Calculated properties

Crystal; Space group; Method; Shear elastic modulus [GPa]; Young modulus [GPa]; Poisson's ratio (μ); Density [g/cm3]; Bulk modulus [GPa]; Elastic anisotropy index Aᵁ
rhombohedral Hf6Zn7; R-3m, no. 166; r2SCAN meta-GGA; 69.2; 174; 0.26; 11.3; 118; 0.02